Simulation summary

## PdPt3S4 [P4_2/m], Bi(S), 1 out of 16
PBEsol+DMFT results
remark: doubtful: a reported test of magnetic order or of stability may not show what is said of it
largest lasting moment of a d shell in the paramagnet: 0.035 μB
largest instantaneous moment of a d shell: 0.832 μB

## CoPt, (10-10) surface slab, thickness ≈ 9 Å
PBEsol+DMFT results
largest lasting moment of a d shell in the paramagnet: 1.583 μB
largest instantaneous moment of a d shell: 1.893 μB
mass enhancement of the quasiparticles: 3.138

## Ni2Si [Pmmn]
PBEsol+DMFT results
largest lasting moment of a d shell in the paramagnet: 0.048 μB
largest instantaneous moment of a d shell: 0.978 μB
mass enhancement of the quasiparticles: 1.252

## skutterudite BaFe4Sb12
PBEsol+DMFT results
largest lasting moment of a d shell in the paramagnet: 0.527 μB
largest instantaneous moment of a d shell: 1.692 μB